Simulation summary

| Compound | Space group | experiment | Theory | Heat of formation [eV/atom] |
|---|---|---|---|---|
| orthorhombic InNi2Y2 | No. 65 | - | r²SCAN | -0.54 |
| C-type GaP3O9 | - | - | r²SCAN | -2.29 |
| tetragonal In2SbP | No. 122 | - | HSE06+D3 | -0.19 |
| tetragonal GaAgTe2 | No. 122 | formation enthalpy = -140.2 kJ/mol, or -0.3633 eV/atom | HSE06+D3 | -0.31 |
| trigonal Bi2Y3Te | No. 164 | - | r2SCAN+rVV10 | -1.30 |
| orthorhombic Dy2CN3Cl | No. 65 | - | r2SCAN+rVV10 | -1.66 |
| triclinic K5Li3Ti8O40As8 | No. 1 | - | r2SCANh | -2.35 |
| double perovskite WFeBa2O6 | No. 225 | - | r²SCAN | -2.66 |
| cubic antiperovskite K3OI | - | - | r²SCAN | -1.42 |
| orthorhombic Hf4C3O | No. 65 | - | r²SCAN | -1.56 |
| orthorhombic Cu5Rh5La2 | No. 65 | - | r²SCAN | -0.29 |
| In8SbAs7 | F-43m | - | r2SCAN+rVV10 | -0.33 |